DFT results

Task: estimate the r2SCAN with HSE06 band edges result for Mn on In's site in bixbyite In2O3 (Ia-3) (on the 24d site with 6 O neighbours at a mean 2.19 Å) (remark: a lower state may be missing; less sure for a partly filled d or f shell; the host's gap may be too narrow; this method missed its lab check).
Answer: charge-state transition level (0/1+) referenced to the VBM 2.15 eV and charge-state transition level (0/1+) under the CBM 0.46 eV

Task: estimate the RPBE//rev-vdW-DF2 result for N2_ads → 2 N_ads on Rh(111) (NH precoverage = 4.0 nm⁻²) (1.01 nm² cell) (remark: not checked against measurements).
Answer: energy of reaction with all species adsorbed separately 0.18 eV

Q: What does scalar-relativistic MP2 give for an isolated neutral Ru–Cs atom pair (lowest electronic state found, relative to the separate atoms) (remark: not checked against measurements)?
A: The interaction potential at an internuclear distance of 1.4 Å is 45.48 eV, the interaction potential at an internuclear distance of 1.5 Å is 28.57 eV, the interaction potential at an internuclear distance of 1.6 Å is 17.19 eV, the interaction potential at an internuclear distance of 1.8 Å is 4.940 eV, the interaction potential at an internuclear distance of 2 Å is 0.531 eV and the interaction potential at an internuclear distance of 2.2 Å is -1.386 eV.

Q: What does DFT-r2SCAN give for S at the coincidence-site interface joining Mo(001) to TiN(001) (one solute atom per 0.79 nm², matched at 8:9 surface cells, rotated by 45°, TiN strained by -0.7% and -0.7%) (remark: this method missed its lab check; an idealized interface, with no sites tried inside the TiN)?
A: The change in Griffith work of interfacial separation per solute atom (Rice-Wang, negative if embrittling), solute on the TiN fracture surface is 0.26 eV and the ΔW_sep (solute on the TiN fracture surface) is 0.05 J/m².

Q: What does rev-vdW-DF2//r2SCAN+rVV10 give for the reaction Al* + 3 F* + 3 Hacac(g) → Al vacancy + Al(acac)3(g) + 3 HF(g) at a top Al atom (originally bonded to 5 F) on a-AlF3 (1.39 nm² cell) (remark: r2SCAN+rVV10 missed its lab check on which materials etch; one site of one small amorphous model)?
A: The energy change of the overall reaction per etched atom is 2.78 eV.

Q: What does r2SCAN-D4//ωB97X-D3(BJ) give for the gas-phase dissociation Sn(NEtMe) → Sn + NEtMe (remark: not checked against measurements; an atom's spin-orbit lowering may be too small)?
A: The dissociation energy at 0 K is 2.40 eV.

Q: What does r2SCAN-D4//ωB97M-V give for the gas-phase reaction Se(OtBu)2 + NH3 → Se(NH2)(OtBu) + tBuOH (remark: not checked against measurements; the barrier from the reactants' complex may be much higher)?
A: The single-step enthalpy barrier at 298 K from separated reactants is 131.3 kJ mol⁻¹.

Task: estimate the DFT-PBEsol result for Ti diffusion along the (10-11)[1-210] symmetric tilt grain boundary in hcp Ru (remark: the same calculation in r2SCAN missed its lab check).
Answer: energy difference between substitutional Ti and the most stable state of Ti there 0.00 eV and excess energy of the Ti_Ru–V_Ru defect complex over the most favorable Ti state there 2.11 eV

Q: What does r2SCAN with semicore states give for an In atom (bonded to 5 O at 2.01 to 2.32 Å) in amorphous InGaZnO4 of low density (5.53 g/cm³) (defect-free, quenched sample 4) (remark: such values missed their lab check, which had only other elements; a learned potential made the glass; the sign means little, as η is near 1)?
A: The ¹¹⁵In quadrupolar coupling constant C_Q is 304 MHz.

Task: estimate the r2SCAN ΔSCF on r2SCAN+rVV10 geometries result for a C atom (in CH3; bonded to 3 H, and to O of the surface) of reacted CH2 (turned into CH3 (with H from the slab, on O)) on α-cristobalite SiO2(101) with 4.9 single silanols per nm² (coverage 0.61 per nm²) (remark: not checked against measurements; other products may be lower).
Answer: C 1s binding energy shift relative to C bonded to 4 H in gas-phase CH4 1.54 eV, C 1s initial-state shift vs. C bound to 4 H in CH4(g) 2.56 eV and final-state relaxation contribution to the C 1s chemical shift from carbon bonded to 4 hydrogen atoms in the free CH4 molecule -1.02 eV

Task: estimate the optB88-vdW//rev-vdW-DF2 result for the reaction MoCp(CO)2(NO)(g) + 3/2 O2(g) → Mo(s) + HCN(g) + 6 CO(g) + 2 H2(g) (remark: this method missed its lab check, putting depositions too far uphill).
Answer: electronic contribution to the reaction energy 0.31 eV, Gibbs free energy of reaction at 200 °C and 1 bar partial pressure of each gas -5.01 eV, Gibbs free energy of reaction at 300 °C and 1 bar partial pressure of each gas -5.96 eV and Gibbs free energy of reaction at 400 °C and 1 bar partial pressure of each gas -6.91 eV

Task: estimate the LAK on r2SCAN geometries result for an O atom (bonded to 2 In and 1 Ga at 1.89 to 2.31 Å) in amorphous phase of In-Ga-Zn-O with 2:2:1 cation stoichiometry (defect-free, quenched sample 1) (remark: such values missed their lab check; a learned potential made the glass).
Answer: ¹⁷O C_Q -3.54 MHz

Task: estimate the r2SCAN+rVV10 result for rutile TiO2 with 1 Sn for Ti in 8 formula units ((001) film at -2% biaxial strain, space group Immm) (remark: not checked against measurements; functionals give different space groups).
Answer: average Ti bond length 1.945 Å, shortest Ti bond length 1.909 Å, effective coordination number of Ti 6, largest deviation of Ti from its ideal lattice site 0.06 Å, average Sn bond length 2.027 Å and shortest Sn bond length 1.993 Å

Q: What does PBEsol + Boltzmann transport with a constant mean free path give for Ta6Ga5 (P6_3/mmc) (r2SCAN structure) (remark: the same calculation in r2SCAN missed its lab check)?
A: The apparent carrier density 1/(e·abs(⟨RH⟩)) at 295 K is 0.817 ×10²² cm⁻³ and the 295 K Hall mobility per nm of MFP is 3.60 cm²/Vs.

Q: What does HSE06 + one-dimensional multiphonon theory give for a Si monovacancy in zinc blende Si0.5Ge0.5 (F-43m) (an ordered alloy, net spin 2 μB at charge 0 and 3 μB at charge -1, in a metastable form at charge 0) (remark: the spin is unsure; other routes probably dominate; such values missed their lab check badly, and real capture can be far faster)?
A: The direct non-radiative multiphonon capture cross-section for electrons at 300 K, defect initially in charge state 0 is 8.1e-23 cm², the direct non-radiative multiphonon capture cross-section for electrons at 450 K, defect initially in charge state 0 is 1.7e-20 cm², the Cn (300 K, direct multiphonon capture, defect charge q = 0 before capture) is 1.7e-15 cm³/s and the Eσ for electron capture near 300 K, initial charge state q = 0 is 0.39 eV.

Q: What does DFT-HSE06 give for an oxygen–zinc divacancy in wurtzite zinc oxide (P6_3mc) (in its lowest form at each charge) (remark: not checked against measurements)?
A: The hydrostatic strain-induced shift in formation energy for charge state q = +1 at ΔV/V = -1.5%, with EF at the valence band maximum is 143 meV, the hydrostatic strain-induced shift in formation energy for charge state q = +1 at ΔV/V = +1.5%, with EF at the valence band maximum is -164 meV, the E_form(ε_biax = -2%) − E_form(ε_biax = 0), (001) plane, q = +1, EF = EV is 193 meV, the E_form(ε_biax = +2%) − E_form(ε_biax = 0), (001) plane, q = +1, EF = EV is -325 meV, the formation energy at -1% strain under [100] uniaxial stress relative to the unstrained crystal, charge state +1, energetically most favourable orientation, Fermi level at the valence band maximum is 40 meV and the formation energy at +1% strain under [100] uniaxial stress relative to the unstrained crystal, charge state +1, energetically most favourable orientation, Fermi level at the valence band maximum is -33 meV.

Task: estimate the r2SCAN-D4//ωB97X-D3(BJ) result for gas-phase negative ion formation via e⁻ + BHBr → BH + Br⁻ (remark: not checked against measurements).
Answer: thermodynamic threshold energy at 0 K 0.89 eV

Q: What does r2SCAN ΔSCF give for a Ru atom occupying an Al lattice site in sapphire (alumina) (charge -1, atom: O with 3 Al at 1.80 to 1.92 Å and 1 Ru at 2.07 Å, 2.1 Å from the defect) (remark: such values missed their lab check)?
A: The ΔEB(O 1s) relative to the perfect crystal is -0.96 eV, the initial-state O 1s binding-energy shift with respect to the pristine crystal is -0.75 eV and the final-state contribution to the O 1s core-level shift relative to the perfect crystal is -0.21 eV.

Q: What does PBEsol on rescaled r2SCAN geometries give for a freestanding 0.72-nm-thick (110)-oriented thin film of scandium trialuminide (Pm-3m) (5 atomic layers, both faces Al-terminated, with 4.2 N atoms/nm² adsorbed in an ordered layer on the top face, 300 K, current along [001]) (remark: not checked against measurements)?
A: The ballistic conductance per unit width at E − EF = -0.2 eV is 5.68 G₀/nm, the ballistic conductance per unit width at E − EF = -0.1 eV is 5.56 G₀/nm, the ballistic conductance per unit width at E − EF = +0.1 eV is 3.52 G₀/nm and the ballistic conductance per unit width at E − EF = +0.2 eV is 3.44 G₀/nm.

Q: What does DFT-r2SCAN give for the 180° domain wall parallel to (11-20) in BeO (wurtzite, P6_3mc) (the armchair inversion boundary, at +2% biaxial strain across the polar axis) (remark: not checked against measurements)?
A: The wall energy is 224.9 mJ/m², the barrier to domain-wall propagation by one step, whole wall moving together is 268.7 mJ/m² and the ΔP across the domain wall is 237.2 μC/cm2.

Q: What does DFT-r2SCAN give for H interstitial in amorphous In-Ga-Zn-O (In:Ga:Zn = 1:1:2) (mean over O sites bonded to 2 Ga + 2 Zn) (remark: a learned potential made the glass; not checked against measurements)?
A: The ΔE vs the average O site for the +1 charge state is 0.24 eV.

Q: What does LAK on r2SCAN geometries give for a Ga atom (neighbours O at 1.82, 1.85, 1.89 and 1.96 Å; nearest metal Zn at 2.87 Å; 1.78 Å from the defect) at an O vacancy (charge +1; the missing O was bonded to 3 Ga; nearest metals Ga at 1.6 Å, Ga at 1.8 Å, Ga at 1.9 Å, Ga at 3.3 Å and Zn at 3.5 Å) in amorphous GaZnO_x (Ga/Zn = 2/1) (remark: not checked against measurements; a learned potential made the glass; it may ionize in a larger cell; the isotropic part lacks core polarization; this form is never the stable one in HSE06)?
A: The isotropic hyperfine parameter for ⁶⁹Ga is 138 MHz, the principal value of A(⁶⁹Ga) with the smallest magnitude is 134 MHz, the principal ⁶⁹Ga hyperfine coupling constant of intermediate magnitude is 135 MHz and the ⁶⁹Ga HFC tensor principal value of greatest magnitude is 145 MHz.

Q: What does B2GP-PLYP-D3(BJ)//ωB97X-D3(BJ) give for the dipolar dissociation (DD) channel e⁻ + C2H5F → [CH3]⁻ + [CH2F]⁺ + e⁻ (gas phase) (parent molecule: fluoroethane) (remark: not checked against measurements)?
A: The thermodynamic threshold energy at 0 K is 12.89 eV.

Task: estimate the DD-r2SCAN result for a pair made of a Si atom occupying a Hf lattice site and the N interstitial in monoclinic hafnium oxide (P2_1/c) (in its lowest form at each charge) (remark: the supercell may bias an open shell's anisotropy; not checked against measurements).
Answer: lowest eigenvalue of the elastic dipole tensor in charge state +2, with the Fermi level at the VBM (positive for lattice expansion) -3.7 eV, second-largest principal value of the elastic dipole tensor Pij at q = +2 with the Fermi level at the valence band edge (positive sign for expansion) 9.0 eV and maximum eigenvalue of the elastic dipole tensor Pij for q = +2 and EF = E_VBM (positive = expansive) 19.5 eV

Task: estimate the DFT (LDA) result for anatase TiO2 co-doped with 1 Ca substituting for Ti and 2 interstitial H per 8 formula units (lowest arrangement found, stress-free, space group P1, the ideal anatase cell's axes a ≤ b) (remark: not checked against measurements).
Answer: lattice parameter a 3.679 Å, b-axis lattice constant 3.756 Å, lattice parameter c 10.174 Å, formula unit volume Vfu 35.15 Å³ and maximum deviation of the cell angles from 90° 0.6 °

Task: estimate the PBEsol on rescaled r2SCAN geometries result for one oxygen atom introduced into the amorphous Ti35Si22N43 structure (in one cell, at the most stable site, with nearby atoms Ti 1.94, Ti 1.98, Ti 2.05, Ti 2.39 Å away, without zero-point energy) (remark: not checked against measurements; a learned potential made the glass).
Answer: solution energy E_sol at the lowest-energy site (per atom, referenced to triplet O2 gas) -3.78 eV

Task: estimate the transition-state theory on RPBE with r2SCAN+rVV10's prefactor result for a single Ir adatom on Cu(110) (remark: the same calculation in r2SCAN+rVV10 missed its lab check on barriers; the adatom is metastable, as it's lower once it enters or rearranges the surface; the prefactor is assumed, and may be tenfold off).
Answer: surface exchange rate per path for the adatom at 25 °C 1.7e+08 s⁻¹, surface exchange rate per path for the adatom at 100 °C 1.1e+09 s⁻¹, surface exchange rate per path for the adatom at 250 °C 9.8e+09 s⁻¹ and surface exchange rate per path for the adatom at 400 °C 3.2e+10 s⁻¹

Q: What does r2SCAN + transition-state theory give for H interstitial in amorphous In-Ga-Zn-O (In:Ga:Zn = 2:1:2) (161-atom sample no. 4) (remark: a learned potential made the glass; the activation energy is too high, to judge by measurements; corrected for the glass's own relaxation)?
A: The log10 of the defect diffusivity in cm²/s, charge +1, 100 °C is -17.7, the log10 of the defect diffusivity in cm²/s, charge +1, 200 °C is -14.4, the log10 of the defect diffusivity in cm²/s, charge +1, 300 °C is -12.2 and the log10 of the defect diffusivity in cm²/s, charge +1, 400 °C is -10.7.

Q: What does r2SCAN+rVV10 give for the reaction C (adatom) + Ge (top layer) → C (top layer) + Ge (adatom) (incorporation of an adatom) on clean Si(001)-2×1, with its top layer of Ge (2.36 nm² cell) (remark: includes a rearrangement of the surface)?
A: The mean C–host bond length (C as an adatom) is 1.87 Å and the mean length of the bonds between carbon in the uppermost layer and neighbouring host atoms is 2.01 Å.

Task: estimate the r2SCAN-D4//ωB97X-D3(BJ) result for gaseous BCl2Br (name: bromodichloroborane).
Answer: adiabatic ionisation potential (AIP) 10.58 eV

Task: estimate the DFT-r2SCAN result for a C vacancy near the interface of SiO2 on 4H-SiC(11-20) (3.8 Å into the 4H-SiC from interface 1, at a site bonded to 4 Si) (remark: one site in one model; shallow levels aren't counted).
Answer: favored charge state with the Fermi energy at the 4H-SiC VBM 2 e and equilibrium charge state at EF = EC in 4H-SiC -2 e

Task: estimate the HSE06 on r2SCAN geometries result for an O atom (bonded to 4 In; 2.99 Å from the defect) at an O vacancy (charge +2; the missing O was bonded to 3 In; nearest metals In at 2.3 Å, In at 2.5 Å, In at 3.0 Å, In at 3.2 Å and In at 3.3 Å) in amorphous phase of In-Ga-Zn-O with 5:1:6 cation stoichiometry (remark: such values missed their lab check; a learned potential made the glass; includes a lasting rearrangement of the glass).
Answer: ¹⁷O C_Q 2.25 MHz